First-principles data

compound & case & theory & remark & result \\
\hline
O vacancy decorated with 2 F atoms near the amorphous HfO$_{2}$/amorphous InGa$_{3}$Zn$_{2}$O$_{8}$ interface & 6.3 Å into the amorphous InGa3Zn2O8 from interface 1 & DFT-r2SCAN & one site in one model; shallow levels aren't counted & stable charge across the gap of amorphous InGa3Zn2O8 0.00 e \\
Ru(acac)3 adsorbed on Ru(0001) precovered with 13.2 Al per nm² & 1.59 nm² cell, acac: acetylacetonate & optB88-vdW//rev-vdW-DF2 & the same calculation in rev-vdW-DF2 missed its lab check on clean surfaces; the search may have missed a lower arrangement of the layer & adsorption energy (negative if bound) -0.82 eV \\
GaMe3 adsorbed on diamond(100)-(2×1), with one H on each dimer atom & coverage 0.99 per nm², intact & r2SCAN+rVV10 & - & deformation energy of the surface 0.00 eV; deformation energy of the adsorbate 0.01 eV; interaction energy of the deformed adsorbate and surface -0.46 eV; nonlocal dispersion term of the adsorption energy -0.33 eV \\
CH$_{3}$OH on Ir(111) with 7.8 preadsorbed Cl atoms per nm² & 1.03 nm² cell & rev-vdW-DF2 & the layer rearranges into a higher form than its reference, and a lower one may exist; the search may have missed a lower arrangement of the layer & net Bader charge on the adsorbate 0.13 e; work function change on adsorption -0.56 eV; highest harmonic wavenumber of the adsorbate 3085 cm-1 \\